First-principles data

crystal & symmetry & system & method & remark & log10 of the solubility in F atoms per host atom (100 °C) & log10 of the solubility in F atoms per host atom (400 °C) & log10 of the solubility in F atoms per host atom (800 °C) \\
\hline
Pd & Fm-3m, #225 & F–vacancy complex, vacancies in equilibrium, under 1 bar each of HF and H2, if no compound forms & RPBE on rescaled r2SCAN geometries & not checked against measurements; run without spin, though r2SCAN would give the crystal moments & -40.2 & -23.2 & -15.3 \\